First-principles data

According to detailed balance with unit sticking on optB88-vdW//rev-vdW-DF2, SiCl2I2 adsorbed on Mo/Si-terminated tetragonal MoSi2(110) (remark: the same calculation in rev-vdW-DF2 missed its lab check on binding energies) has a log10 of the desorption rate constant in s⁻¹ at 200 °C of -11.7, a log10 of the desorption rate constant in s⁻¹ at 300 °C of -6.7 and a log10 of the desorption rate constant in s⁻¹ at 400 °C of -3.2.

According to detailed balance with unit sticking on r2SCAN+rVV10//rev-vdW-DF2, Zn(iPr-amd)(C2H5) adsorbed on Cu(111) (iPr-amd: N,N'-diisopropylacetamidinate) (remark: the same calculation in rev-vdW-DF2 missed its lab check on binding energies; some starts fell apart, so it may be short-lived) has a log10 of the desorption rate constant in s⁻¹ at 200 °C of -1.1, a log10 of the desorption rate constant in s⁻¹ at 300 °C of 2.6 and a log10 of the desorption rate constant in s⁻¹ at 400 °C of 5.1.